When the gas-phase oxidative addition Mo(CH2CHCH2)Cp(CO) + HCl → MoH(CH2CHCH2)CpCl(CO) is calculated with transition-state theory with Eckart tunneling on r²SCAN-D4//ωB97X-D3(BJ) (remark: the same calculation in ωB97M-V missed its lab check on rates; part of the path wasn't followed, so the barrier may be higher; overstated, as the saddle lies below the reactants; may be far slower at low pressure), the log10 of the high-pressure-limit rate constant (cm³ molecule⁻¹ s⁻¹) at 100 °C is -9.4, the log10 of the high-pressure-limit rate constant (cm³ molecule⁻¹ s⁻¹) at 200 °C is -9.4, the log10 of the high-pressure-limit rate constant (cm³ molecule⁻¹ s⁻¹) at 300 °C is -9.4 and the log10 of the high-pressure-limit rate constant (cm³ molecule⁻¹ s⁻¹) at 400 °C is -9.6.

When the gas-phase ligand exchange Ir(C2H4)2Cp + AlCl3 → Ir(C2H4)2Cl + AlCpCl2 is calculated with transition-state theory with Eckart tunneling on r²SCAN-D4//ωB97X-D3(BJ) (remark: not checked against measurements; in ωB97M-V at 300 °C it's limited by the products' separation, so only an upper bound; a lower saddle may exist; the pair may be trapped as a complex), the log10 of the high-pressure-limit rate constant (cm³ molecule⁻¹ s⁻¹) at 100 °C is -29.6, the log10 of the high-pressure-limit rate constant (cm³ molecule⁻¹ s⁻¹) at 200 °C is -25.0, the log10 of the high-pressure-limit rate constant (cm³ molecule⁻¹ s⁻¹) at 300 °C is -22.0 and the log10 of the high-pressure-limit rate constant (cm³ molecule⁻¹ s⁻¹) at 400 °C is -19.9.

When the gas-phase oxidative addition Ir(C2H4)Cp + CH3OH → IrH(C2H4)(CH3O)Cp is calculated with transition-state theory with Eckart tunneling on r²SCAN-D4//ωB97X-D3(BJ) (remark: the same calculation in ωB97M-V missed its lab check on rates; overstated, as the saddle lies below the reactants; may be far slower at low pressure), the log10 of the high-pressure-limit rate constant (cm³ molecule⁻¹ s⁻¹) at 100 °C is -11.2, the log10 of the high-pressure-limit rate constant (cm³ molecule⁻¹ s⁻¹) at 200 °C is -12.0, the log10 of the high-pressure-limit rate constant (cm³ molecule⁻¹ s⁻¹) at 300 °C is -12.4 and the log10 of the high-pressure-limit rate constant (cm³ molecule⁻¹ s⁻¹) at 400 °C is -12.7.

When the gas-phase oxidative addition Rh(MeCp) + H2O → RhH(MeCp)(OH) is calculated with transition-state theory with Eckart tunneling on PBE0-D3(BJ)//ωB97X-D3(BJ) (remark: the same calculation in ωB97M-V missed its lab check on rates; needs a change of spin, so may be far slower; may be far slower at low pressure), the log10 of the high-pressure-limit rate constant (cm³ molecule⁻¹ s⁻¹) for the singlet pathway at 100 °C is -16.9, the log10 of the high-pressure-limit rate constant (cm³ molecule⁻¹ s⁻¹) for the singlet pathway at 200 °C is -16.3, the log10 of the high-pressure-limit rate constant (cm³ molecule⁻¹ s⁻¹) for the singlet pathway at 300 °C is -15.8 and the log10 of the high-pressure-limit rate constant (cm³ molecule⁻¹ s⁻¹) for the singlet pathway at 400 °C is -15.5.

We ran transition-state theory with Eckart tunneling on r²SCAN-D4//ωB97X-D3(BJ) on the gas-phase reaction HCl + Si(OCH3)(OSiH3)3 → Si(OH)(OSiH3)3 + CH3Cl (second reactant: a molecular model of a methoxy group; surface modeled: silica) (remark: not checked against measurements) and found that its log10 of the high-pressure-limit rate constant (cm³ molecule⁻¹ s⁻¹) at 100 °C is -42.7, its log10 of the high-pressure-limit rate constant (cm³ molecule⁻¹ s⁻¹) at 200 °C is -36.6, its log10 of the high-pressure-limit rate constant (cm³ molecule⁻¹ s⁻¹) at 300 °C is -32.5 and its log10 of the high-pressure-limit rate constant (cm³ molecule⁻¹ s⁻¹) at 400 °C is -29.7.

When the gas-phase oxidative addition Ir(acac)(CO)2 + NH3 → IrH(acac)(NH2)(CO)2 (acac: acetylacetonate) is calculated with transition-state theory with Eckart tunneling on ωB97M-V//ωB97X-D3(BJ) (remark: this method missed its lab check on rates; may be far slower at low pressure), the log10 of the high-pressure-limit rate constant (cm³ molecule⁻¹ s⁻¹) at 100 °C is -34.5, the log10 of the high-pressure-limit rate constant (cm³ molecule⁻¹ s⁻¹) at 200 °C is -29.9, the log10 of the high-pressure-limit rate constant (cm³ molecule⁻¹ s⁻¹) at 300 °C is -26.7 and the log10 of the high-pressure-limit rate constant (cm³ molecule⁻¹ s⁻¹) at 400 °C is -24.5.

When the gas-phase reaction Al(CH3CH(CH3)O)(CH3)2 + SiH3NHSiH3 → Al(N(SiH3)2)(CH3)2 + CH3CH(CH3)OH (second reactant: a molecular model of an imide bridge; surface modeled: silicon nitride) is calculated with transition-state theory with Eckart tunneling on PW6B95-D3(BJ)//ωB97X-D3(BJ) (remark: not checked against measurements; overstated, as the saddle lies below the reactants), the log10 of the high-pressure-limit rate constant (cm³ molecule⁻¹ s⁻¹) at 100 °C is -14.3, the log10 of the high-pressure-limit rate constant (cm³ molecule⁻¹ s⁻¹) at 200 °C is -14.1, the log10 of the high-pressure-limit rate constant (cm³ molecule⁻¹ s⁻¹) at 300 °C is -14.4 and the log10 of the high-pressure-limit rate constant (cm³ molecule⁻¹ s⁻¹) at 400 °C is -14.7.

When the bimolecular gas-phase abstraction step SiH3 + ScCl3 → SiH3Cl + ScCl2 is calculated with transition-state theory with Eckart tunneling on PW6B95-D3(BJ)//ωB97X-D3(BJ) (remark: not checked against measurements; in ωB97M-V at 300 °C it's limited by the products' separation, so only an upper bound; overstated, as the saddle lies below the reactants), the log10 of the high-pressure-limit rate constant (cm³ molecule⁻¹ s⁻¹) at 100 °C is -15.7, the log10 of the high-pressure-limit rate constant (cm³ molecule⁻¹ s⁻¹) at 200 °C is -14.5, the log10 of the high-pressure-limit rate constant (cm³ molecule⁻¹ s⁻¹) at 300 °C is -13.7 and the log10 of the high-pressure-limit rate constant (cm³ molecule⁻¹ s⁻¹) at 400 °C is -13.1.

We ran transition-state theory with Eckart tunneling on ωB97M-V//ωB97X-D3(BJ) on the gas-phase reaction CoCp(CO)2 + Si(CH3)(OSiH3)3 → Co(CH3)(CO)2 + Si(OSiH3)3(cyclo[CHCHCHCHCH]) (second reactant: a molecular model of a methyl; surface modeled: a low-k organosilicate) (remark: not checked against measurements; needs a change of spin, so may be far slower) and found that its log₁₀ k∞ at 100 °C (triplet PES, k∞ in cm³ molec⁻¹ s⁻¹) is -49.3, its log₁₀ k∞ at 200 °C (triplet PES, k∞ in cm³ molec⁻¹ s⁻¹) is -42.3, its log₁₀ k∞ at 300 °C (triplet PES, k∞ in cm³ molec⁻¹ s⁻¹) is -37.6 and its log₁₀ k∞ at 400 °C (triplet PES, k∞ in cm³ molec⁻¹ s⁻¹) is -34.3.

When the metathesis reaction Rh(CH2CHCH2)3 + BCl3 → Rh(CH2CHCH2)2Cl + BCl2CH2CHCH2 in the gas phase is calculated with transition-state theory with Eckart tunneling on ωB97M-V//ωB97X-D3(BJ) (remark: not checked against measurements; overstated, as the saddle lies below the reactants), the log10 of the high-pressure-limit rate constant (cm³ molecule⁻¹ s⁻¹) at 100 °C is -14.0, the log10 of the high-pressure-limit rate constant (cm³ molecule⁻¹ s⁻¹) at 200 °C is -14.4, the log10 of the high-pressure-limit rate constant (cm³ molecule⁻¹ s⁻¹) at 300 °C is -14.6 and the log10 of the high-pressure-limit rate constant (cm³ molecule⁻¹ s⁻¹) at 400 °C is -14.7.

When the metathesis reaction HfI4 + Al(CH3)3 → Hf(CH3)I3 + Al(CH3)2I in the gas phase is calculated with transition-state theory with Eckart tunneling on r²SCAN-D4//ωB97X-D3(BJ) (remark: not checked against measurements; a lower saddle may exist; one step's saddle wasn't found in DFT; overstated, as the saddle lies below the reactants), the log10 of the high-pressure-limit rate constant (cm³ molecule⁻¹ s⁻¹) at 100 °C is -17.3, the log10 of the high-pressure-limit rate constant (cm³ molecule⁻¹ s⁻¹) at 200 °C is -16.7, the log10 of the high-pressure-limit rate constant (cm³ molecule⁻¹ s⁻¹) at 300 °C is -16.2 and the log10 of the high-pressure-limit rate constant (cm³ molecule⁻¹ s⁻¹) at 400 °C is -15.9.

When the gas-phase ligand exchange PtCl2(CO)2 + SiH2I2 → PtClI(CO)2 + SiH2ClI is calculated with transition-state theory with Eckart tunneling on ωB97M-V//ωB97X-D3(BJ) (remark: not checked against measurements), the log10 of the high-pressure-limit rate constant (cm³ molecule⁻¹ s⁻¹) at 100 °C is -25.8, the log10 of the high-pressure-limit rate constant (cm³ molecule⁻¹ s⁻¹) at 200 °C is -23.6, the log10 of the high-pressure-limit rate constant (cm³ molecule⁻¹ s⁻¹) at 300 °C is -22.2 and the log10 of the high-pressure-limit rate constant (cm³ molecule⁻¹ s⁻¹) at 400 °C is -21.1.

When the gas-phase protolysis CoCp2 + CH3OH → Co(CH3O)Cp + CpH is calculated with transition-state theory with Eckart tunneling on ωB97M-V//ωB97X-D3(BJ) (remark: this method missed its lab check on rates; needs a change of spin, so may be far slower), the quartet-channel log₁₀[k_HPL/(cm³ molecule⁻¹ s⁻¹)] at 100 °C is -23.0, the quartet-channel log₁₀[k_HPL/(cm³ molecule⁻¹ s⁻¹)] at 200 °C is -20.9, the quartet-channel log₁₀[k_HPL/(cm³ molecule⁻¹ s⁻¹)] at 300 °C is -19.5 and the quartet-channel log₁₀[k_HPL/(cm³ molecule⁻¹ s⁻¹)] at 400 °C is -18.5.

When the homogeneous gas-phase silylation step SiHCl3 + SiH2Cl2 → SiHCl2SiHCl2 + HCl is calculated with transition-state theory with Eckart tunneling on CCSD(T)//ωB97X-D3(BJ) (remark: not checked against measurements), the log10 of the high-pressure-limit rate constant (cm³ molecule⁻¹ s⁻¹) at 100 °C is -52.5, the log10 of the high-pressure-limit rate constant (cm³ molecule⁻¹ s⁻¹) at 200 °C is -44.4, the log10 of the high-pressure-limit rate constant (cm³ molecule⁻¹ s⁻¹) at 300 °C is -39.2 and the log10 of the high-pressure-limit rate constant (cm³ molecule⁻¹ s⁻¹) at 400 °C is -35.4.

We ran transition-state theory with Eckart tunneling on PW6B95-D3(BJ)//ωB97X-D3(BJ) on the gas-phase reaction SiCl(CH3)3 + Si(CH3)(OSiH3)3 → Si(CH3)4 + SiCl(OSiH3)3 (second reactant: a molecular model of a methyl; surface modeled: a low-k organosilicate) (remark: not checked against measurements; another of the model's groups binds in the highest saddle, which may lie too low) and found that its log10 of the high-pressure-limit rate constant (cm³ molecule⁻¹ s⁻¹) at 100 °C is -47.0, its log10 of the high-pressure-limit rate constant (cm³ molecule⁻¹ s⁻¹) at 200 °C is -40.4, its log10 of the high-pressure-limit rate constant (cm³ molecule⁻¹ s⁻¹) at 300 °C is -36.2 and its log10 of the high-pressure-limit rate constant (cm³ molecule⁻¹ s⁻¹) at 400 °C is -33.1.

When the gas-phase oxygen atom transfer (OAT) reaction of MoOCl4 with CO forming MoCl4 and CO2 is calculated with transition-state theory with Eckart tunneling on PW6B95-D3(BJ)//ωB97X-D3(BJ) (remark: the same calculation in ωB97M-V missed its lab check on rates; needs a change of spin, so may be far slower; a far lower saddle may exist), the log10 of the high-pressure-limit rate constant (cm³ molecule⁻¹ s⁻¹) for the singlet pathway at 100 °C is -34.3, the log10 of the high-pressure-limit rate constant (cm³ molecule⁻¹ s⁻¹) for the singlet pathway at 200 °C is -30.0, the log10 of the high-pressure-limit rate constant (cm³ molecule⁻¹ s⁻¹) for the singlet pathway at 300 °C is -27.1 and the log10 of the high-pressure-limit rate constant (cm³ molecule⁻¹ s⁻¹) for the singlet pathway at 400 °C is -25.0.

When the bimolecular gas-phase abstraction step SiCl3 + SiHCl3 → SiCl4 + SiHCl2 is calculated with transition-state theory with Eckart tunneling on r²SCAN-D4//ωB97X-D3(BJ), the log10 of the high-pressure-limit rate constant (cm³ molecule⁻¹ s⁻¹) at 100 °C is -21.7, the log10 of the high-pressure-limit rate constant (cm³ molecule⁻¹ s⁻¹) at 200 °C is -20.0, the log10 of the high-pressure-limit rate constant (cm³ molecule⁻¹ s⁻¹) at 300 °C is -19.0 and the log10 of the high-pressure-limit rate constant (cm³ molecule⁻¹ s⁻¹) at 400 °C is -18.2.

When the gas-phase abstraction Cu(iPr-amd) + OH → Cu(CH3CH(CH2)NC(CH3)NCH(CH3)CH3) + H2O (iPr-amd: N,N'-diisopropylacetamidinate) is calculated with transition-state theory with Eckart tunneling on PW6B95-D3(BJ)//ωB97X-D3(BJ) (remark: not checked against measurements; in ωB97M-V at 300 °C it's limited by collisions, so only an upper bound; overstated, as the saddle lies below the reactants; the pair may be trapped as a complex), the log10 of the high-pressure-limit rate constant (cm³ molecule⁻¹ s⁻¹) at 100 °C is -9.3, the log10 of the high-pressure-limit rate constant (cm³ molecule⁻¹ s⁻¹) at 200 °C is -9.2, the log10 of the high-pressure-limit rate constant (cm³ molecule⁻¹ s⁻¹) at 300 °C is -9.2 and the log10 of the high-pressure-limit rate constant (cm³ molecule⁻¹ s⁻¹) at 400 °C is -9.1.

We ran transition-state theory with Eckart tunneling on CCSD(T)//ωB97X-D3(BJ) on the metathesis reaction SiHCl3 + AlCl3 → SiCl4 + AlHCl2 in the gas phase (remark: not checked against measurements) and found that its log10 of the high-pressure-limit rate constant (cm³ molecule⁻¹ s⁻¹) at 100 °C is -28.0, its log10 of the high-pressure-limit rate constant (cm³ molecule⁻¹ s⁻¹) at 200 °C is -25.3, its log10 of the high-pressure-limit rate constant (cm³ molecule⁻¹ s⁻¹) at 300 °C is -23.4 and its log10 of the high-pressure-limit rate constant (cm³ molecule⁻¹ s⁻¹) at 400 °C is -22.1.

We ran transition-state theory with Eckart tunneling on r²SCAN-D4//ωB97X-D3(BJ) on the gas-phase reaction between Al(CH3)2Cl and SiH2 yielding the insertion product Al(SiH2Cl)(CH3)2 (remark: the same calculation in ωB97M-V missed its lab check on rates; in ωB97M-V at 300 °C it's limited by collisions, so only an upper bound; overstated, as the saddle lies below the reactants; may be far slower at low pressure) and found that its log10 of the high-pressure-limit rate constant (cm³ molecule⁻¹ s⁻¹) at 100 °C is -9.3, its log10 of the high-pressure-limit rate constant (cm³ molecule⁻¹ s⁻¹) at 200 °C is -9.3, its log10 of the high-pressure-limit rate constant (cm³ molecule⁻¹ s⁻¹) at 300 °C is -9.2 and its log10 of the high-pressure-limit rate constant (cm³ molecule⁻¹ s⁻¹) at 400 °C is -9.2.

We ran transition-state theory with Eckart tunneling on PW6B95-D3(BJ)//ωB97X-D3(BJ) on the gas-phase protolysis Co(acac)2 + HCOOH → Co(HCOO)(acac) + Hacac (Hacac: acetylacetone (enol), acac: acetylacetonate) (remark: the same calculation in ωB97M-V missed its lab check on rates; overstated, as the saddle lies below the reactants) and found that its log10 of the high-pressure-limit rate constant (cm³ molecule⁻¹ s⁻¹) at 100 °C is -14.1, its log10 of the high-pressure-limit rate constant (cm³ molecule⁻¹ s⁻¹) at 200 °C is -14.1, its log10 of the high-pressure-limit rate constant (cm³ molecule⁻¹ s⁻¹) at 300 °C is -14.1 and its log10 of the high-pressure-limit rate constant (cm³ molecule⁻¹ s⁻¹) at 400 °C is -14.2.

When the gas-phase protolysis B(CH3)3 + HCOOH → B(CH3)2(OCHO) + CH4 is calculated with transition-state theory with Eckart tunneling on CCSD(T)//ωB97X-D3(BJ) (remark: the same calculation in ωB97M-V missed its lab check on rates), the log10 of the high-pressure-limit rate constant (cm³ molecule⁻¹ s⁻¹) at 100 °C is -21.0, the log10 of the high-pressure-limit rate constant (cm³ molecule⁻¹ s⁻¹) at 200 °C is -19.8, the log10 of the high-pressure-limit rate constant (cm³ molecule⁻¹ s⁻¹) at 300 °C is -19.0 and the log10 of the high-pressure-limit rate constant (cm³ molecule⁻¹ s⁻¹) at 400 °C is -18.3.

When the reaction of SiH2I2 with HI to form SiHI3 and H2 in the gas phase is calculated with transition-state theory with Eckart tunneling on r²SCAN-D4//ωB97X-D3(BJ) (remark: the same calculation in ωB97M-V missed its lab check on rates), the log10 of the high-pressure-limit rate constant (cm³ molecule⁻¹ s⁻¹) at 100 °C is -32.4, the log10 of the high-pressure-limit rate constant (cm³ molecule⁻¹ s⁻¹) at 200 °C is -28.3, the log10 of the high-pressure-limit rate constant (cm³ molecule⁻¹ s⁻¹) at 300 °C is -25.6 and the log10 of the high-pressure-limit rate constant (cm³ molecule⁻¹ s⁻¹) at 400 °C is -23.6.

When the gas-phase silylation GeCl4 + Si2H6 → GeCl3SiH3 + SiH3Cl is calculated with transition-state theory with Eckart tunneling on PBE0-D3(BJ)//ωB97X-D3(BJ) (remark: not checked against measurements), the log10 of the high-pressure-limit rate constant (cm³ molecule⁻¹ s⁻¹) at 100 °C is -42.8, the log10 of the high-pressure-limit rate constant (cm³ molecule⁻¹ s⁻¹) at 200 °C is -36.7, the log10 of the high-pressure-limit rate constant (cm³ molecule⁻¹ s⁻¹) at 300 °C is -32.7 and the log10 of the high-pressure-limit rate constant (cm³ molecule⁻¹ s⁻¹) at 400 °C is -29.9.